Calculated properties

Q: What does PBEsol on HSE06 geometries give for a gallium-for-silicon substitution adjacent to an interstitial hydrogen atom in 4H-SiC in P6_3mc, hexagonal (4H polytype, charge -1, spin 1/2, on the quasi-cubic site of Si, about Cs symmetry, nucleus: C with 3 Si at 1.85 to 1.87 Å, 1 Ga at 2.01 Å and 1 H at 2.07 Å, 2.07 Å from the atom with the most spin, mean of 2 alike) (remark: this charge is never the stable one)?
A: The isotropic ¹³C hyperfine coupling a is 24.5 MHz, the axial ¹³C hyperfine coupling b (A∥ = a + 2b) is 4.61 MHz and the net spin on the atom (in its Voronoi cell) is 0.045 electrons.

Task: estimate the r2SCAN meta-GGA result for an O atom (bonded to 2 In, 1 Ga and 1 Zn; 3.74 Å from the defect) at interstitial H (charge -1; as H on metal; nearest metals Zn at 1.7 Å, In at 1.8 Å, Zn at 2.8 Å, Ga at 3.1 Å and In at 3.2 Å) in amorphous oxide with a metal composition of In:Ga:Zn = 3:1:1 (remark: not checked against measurements; a learned potential made the glass; usually not the lowest form at this charge; without the cell's charged background, about 0.2 eV higher per unit of positive charge; with the core hole its sign may differ).
Answer: initial-state O 1s binding-energy shift (relative to its element's mean in the defect-free film) 0.06 eV and initial-state O 1s binding-energy shift (relative to the same atom without the defect) -0.04 eV

Q: What does DFT (PBEsol) give for the band of the antisymmetric N-H stretch of NH2 bonded to two Mo (one mode per cell) at the reacting site before the step NH2* → NH* + H* (earlier: NH2 is adsorbed alone) on bare (110)-oriented Mo (lateral cell size 1.1 nm²) (remark: not checked against measurements)?
A: The infrared intensity (per cell, field normal to the surface) is 0.0 km/mol.

Task: estimate the ωB97M-V with measured sublimation enthalpies and rev-vdW-DF2's formation energy of the solid result for the reaction Ru(Me-amd)2(CO)2(g) + 6 AlH3(N(CH3)3)(g) → RuAl6(s) + 6 N(CH3)3(g) + 4 HCN(g) + 2 CO(g) + 8 H2(g) + 4 CH4(g) (Me-amd: N,N'-dimethylacetamidinate) (remark: this method missed its lab check).
Answer: reaction enthalpy at 298 K 1.57 eV

Task: estimate the PBEsol ΔSCF on HSE06 geometries result for an O atom (bonded to 1 H at 0.97 Å, 2 Al at 1.90 to 1.92 Å and 1 Zn at 2.22 Å; bonded to the added H; 0.4 Å into the amorphous Al2O3 from the interface) at N on O's site with added H (charge +5; spin moment 1 μB; 1.1 Å into the amorphous InGaZn4O7 from the interface) in a stack of a-Al2O3 on a-InGaZn4O7 (remark: atoms' shifts narrowly missed their lab check; one small model of the interface; includes a wider rearrangement of the stack; atoms move off their sites).
Answer: initial-state part of the O 1s shift (relative to the mean line inside the amorphous Al2O3 without the defect) 2.34 eV and final-state (screening) part of the O 1s shift (relative to the mean line inside the amorphous Al2O3 without the defect) 0.05 eV

Q: What does HISS give for a tantalum-for-titanium substitution in rutile TiO2 (spin-polarized, total moment 0 μB at charge state +1 and 1 μB at charge state 0) (remark: depends on the cell's size; the host also self-traps holes; such values missed their lab check)?
A: The vertical emission energy if radiative (hole capture at charge 0) is 2.32 eV.

Task: estimate the r²SCAN+rVV10 result for polar orthorhombic (Pca21) HfO2 with Sc on 12.5% of the cation sites and compensating vacancies on 3.12% of the O sites ((001) film at -2% biaxial strain, one quasi-random Hf28Sc4O62 cell, lowest unconstrained path found for polarization reversal in 32 formula units) (remark: not checked against measurements; the path passes a structure below both polar states).
Answer: switching barrier 26.1 meV per formula unit

Q: What does HISS give for interstitial C near the interface of Al2O3 on 4H-SiC(0001) (1.0 Å into the amorphous Al2O3 from interface 1, the Si face, (0001), of 4H-SiC against Al2O3, bonded to 1 O + 1 Si at charge +2, bonded to 1 Al + 1 H + 1 O + 1 Si at charge -2) (remark: one site in one model; includes a wider rearrangement of the stack; the same calculation in HSE06 missed its lab check)?
A: The transition level above valence band of 4H-SiC (+2/+1) is 1.41 eV and the transition level above valence band of 4H-SiC (+1/0) is 1.74 eV.

Q: What does ωB97M-V/SMD//B3LYP-D4 give for the aqueous cleavage of the Ge-Si bond of GeH2(SiH3)-SiH3 (a cluster model of SiGe) by OH⁻ (1 further explicit water, etchant at 1 mol/L, direct path with no adduct) (remark: this method missed its lab check; with so few waters the separated reactants lie too high, so the etchant seems too reactive)?
A: The electronic energy of the reactant complex relative to the separated reactants is -15.4 kJ/mol, the electronic energy of the first transition state relative to the separated reactants (Ge-O forms and Ge-Si breaks) is 42.8 kJ/mol, the electronic energy of the intermediate relative to the separated reactants (with the bond broken and a new group on the center) is 34.9 kJ/mol, the electronic energy of the second transition state relative to the separated reactants (H transfer) is 66.4 kJ/mol and the electronic energy of the product complex relative to the separated reactants is -14.4 kJ/mol.

Q: What does G0W0@ωB97X-D3(BJ)//ωB97X-D3(BJ) give for gaseous i-C4H10 (name: isobutane)?
A: The binding energy of occupied level 1 (counted from the highest, with levels of like energy grouped) is 11.9 eV, the binding energy of occupied level 2 (counted from the highest, with levels of like energy grouped) is 11.9 eV, the binding energy of occupied level 3 (counted from the highest, with levels of like energy grouped) is 13.2 eV, the binding energy of occupied level 4 (counted from the highest, with levels of like energy grouped) is 13.7 eV, the binding energy of occupied level 5 (counted from the highest, with levels of like energy grouped) is 15.1 eV and the binding energy of occupied level 6 (counted from the highest, with levels of like energy grouped) is 16.0 eV.

Task: estimate the r²SCAN+rVV10 result for Cr adsorbed on a freestanding phosphorene monolayer (remark: the same atoms are lower as another defect; not checked against measurements).
Answer: formation energy when neutral (from bcc Cr) 1.93 eV

Task: estimate the HSE06 hybrid DFT result for interstitial H near the interface of orthorhombic HfO2(100) on amorphous Al2O3 (6.3 Å into the orthorhombic HfO2 from interface 2, bonded to 1 O at charge +1, bonded to 2 Hf at charge -1) (remark: one site in one model; its depth differs with its charge; this method missed its lab check; includes rebonding).
Answer: mass-weighted displacement ΔQ between the charge states (+1/-1) 8.1 amu^½ Å

Q: What does r²SCAN+rVV10 give for the reaction HCl(g) → Cl(surface) + 1/2 H2(g) on Cl/In0.5Ga0.5As(110) with 8.2 Cl atoms nm⁻² adsorbed on the originally clean surface (lateral cell area of 1.46 nm²) (remark: this method missed its lab check on metals; a rebuilt layer, which a real surface needn't reach; the alloy is an ordered stand-in)?
A: The mean reaction energy (from zero up to this coverage) is -0.87 eV.

Task: estimate the RPBE on r²SCAN geometries result for iron diffusing by the vacancy mechanism in NbSi2 (niobium silicide) in P6_222, hexagonal (substitutional on the Nb site, paired with V_Nb).
Answer: magnetic moment of Fe (in the lowest state) 0 μB

Q: What does r2SCAN meta-GGA give for the bound vacancy–sulfur pair in Ti in P6_3/mmc, hexagonal (nearest neighbors of S: 10 Ti) (remark: not checked against measurements)?
A: The binding energy of interstitial S to the vacancy (positive if they attract, without zero-point energy) is 1.46 eV and the binding energy of interstitial S to the vacancy (positive if they attract, with zero-point energy) is 1.49 eV.

Q: What does DD-RSH-CAM give for Nb on Sb's site in stibnite Sb2S3 in Pnma (on the 4c site with 5 S neighbours at a mean 2.70 Å) (remark: less sure for a partly filled d or f shell)?
A: The transition level above valence band (+2/+1) is 0.96 eV, the transition level below conduction band (+2/+1) is 0.85 eV, the transition level above valence band (+1/0) is 1.23 eV, the transition level below conduction band (+1/0) is 0.58 eV, the transition level above valence band (0/-2) is 1.47 eV and the transition level below conduction band (0/-2) is 0.34 eV.